First-principles data

formula	case	functional	remark	E(TS) w.r.t. isolated passivated site (q = 0) + gas-phase NH3 [eV]	energy of the final state with respect to the neutral passivated site alone and a free NH3 molecule [eV]
near-interface Ge dangling bond with two Si and one Ge back-bonds at SiO2 on strain-relaxed Si0.5Ge0.5(001)	0.5 Å into the Si0.5Ge0.5 from interface 2, total charge 0, reaction: Ge-H + NH3 → Ge-NH2 + H2	r2SCAN+rVV10	one path at one site in one model; an end point may not be fully relaxed; not checked against measurements	1.19	0.93